{"compound": "rhombohedral La2GeI2", "space_group": "R-3m", "system": "two-dimensional structure, 2 layers", "method": "r²SCAN+D3(BJ)-ATM", "m_e* [m₀]": 0.31}
{"compound": "(110) monoclinic V3SrO8 surface", "space_group": "C2/m", "system": "14.0 Å film", "method": "SOGGA", "ionization potential (IP) [eV]": 4.7}
{"compound": "tetragonal HfScSb", "space_group": "P4/nmm", "system": "neutral Sb on the Sc site, 24-atom cell", "method": "r2SCAN", "mean outward NN displacement Δr around the defect [Å]": 0.092, "greatest distance moved by any host atom [Å]": 0.099}
{"compound": "orthorhombic Al5CuTi6", "space_group": "Cmmm", "system": "substitutional Hf on the Ti site (next to 6 Al, 2 Cu and 4 Ti), 1 in 18", "method": "r²SCAN+SOC", "remark": "doubtful: it includes the strain energy of another functional's geometry", "substitutional energy [eV]": 0.3}
{"compound": "monoclinic CdCu2GeS3Te", "space_group": "Cm", "system": "substitutional Mn on the Cu site, 1 in 8", "method": "PBEsol+DMFT", "maximum long-time d-shell magnetic moment in the paramagnetic phase [μB]": 4.740, "largest instantaneous d-electron local moment [μB]": 4.769}
{"compound": "Sr2Zn4GeSi3", "space_group": "P-4m2", "system": "Al substituting for Si (4-fold site), 1 in 12", "method": "PBEsol", "substitutional energy [eV]": -0.1}
{"compound": "tetragonal Mn8Si", "space_group": "I4/mmm", "system": "neutral Mn monovacancy (next to 11 Mn and 1 Si), 27-atom cell", "method": "r2SCAN", "remark": "doubtful", "spin polarization near the Fermi level [%]": -0.97}
{"compound": "Ni2AuInSb", "space_group": "P3m1", "system": "Bi substituting for Sb, 1 in 6", "method": "HSE06", "substitutional energy [eV]": 0.8}
{"compound": "Co5Ge3", "space_group": "P63/mcm", "system": "(10-11) surface, 5.6 Å film", "method": "PBEsol", "magnetic moment [μB per atom]": 0.5}
{"compound": "hexagonal Nb2CSi", "space_group": "P63/mmc", "method": "MGGAC", "DOS near E_F (about ±0.4 eV) [states/eV per atom]": 0.348}
{"compound": "cubic AlMnIrFe", "space_group": "F-43m", "method": "HSE06", "magnetic moment [μB per atom]": 2.0}
{"compound": "tetragonal Ru2ZrGe2", "space_group": "I4/mmm", "method": "MS-PBEl", "DOS near E_F (about ±0.4 eV) [states/eV per atom]": 0.416}